DFT results

Task: estimate the HSE06 ΔSCF on r2SCAN+rVV10 geometries result for a surface Ga atom (bonded to 3 O; 2.5 Å below the adsorbate-free surface's top heavy atom) beside reacted Si2H6 (split into H3OSi (with O from the slab, with no bond to the surface) and SiH3 (on O)) on bare amorphous InGaZnO4 substrate (coverage = 0.86/nm2) (remark: its lab check passed, but had no case like this; one small patch, and a learned potential made the glass; other products may be lower).
Answer: binding energy offset of the gallium 2p3/2 photoemission peak from the substrate's own peak -0.17 eV

Task: estimate the PBEsol ΔSCF on r2SCAN+rVV10 geometries result for a surface Ga atom (bonded to 3 As, and to Cl of the adsorbate; 0.3 Å below the adsorbate-free surface's top heavy atom) beside reacted HCl (split into Cl (on Ga) and H (on As)) on clean GaAs(110) (coverage = 0.74/nm2) (remark: its lab check passed, but had no case like this; other products may be lower).
Answer: binding energy offset of the gallium 2p3/2 photoemission peak from the substrate's own peak -0.23 eV

Task: estimate the HSE06 ΔSCF on r2SCAN+rVV10 geometries result for a surface Ga atom (bonded to 3 O, and to O of the adsorbate; 0.1 Å above the adsorbate-free surface's top heavy atom) beside reacted acetylacetone (enol) (split into C5H7O2 (on Ga) and H (on O)) on clean β-Ga2O3(010) slab (coverage = 0.73/nm2) (remark: its lab check passed, but had no case like this; the surface is metastable, as it has a lower form; other products may be lower).
Answer: binding energy offset of the gallium 2p3/2 photoemission peak from the substrate's own peak 0.74 eV

Q: What does r2SCAN ΔSCF on r2SCAN+rVV10 geometries give for a surface Ga atom (bonded to 3 N, and to C of the adsorbate; 0.2 Å above the adsorbate-free surface's top heavy atom) beside reacted InMe3 (split into CH3In (on Ga and N), CH3 (on N) and CH3 (on Ga)) on clean GaN(10-10) (coverage = 1.01/nm2) (remark: its lab check passed, but had no case like this; other products may be lower)?
A: The binding energy offset of the gallium 2p3/2 photoemission peak from the substrate's own peak is -0.53 eV, the Ga 2p3/2 core-level shift excluding final-state screening, relative to the same line of the substrate is -0.62 eV and the relaxation contribution to the Ga 2p3/2 chemical shift with respect to the substrate peak is 0.09 eV.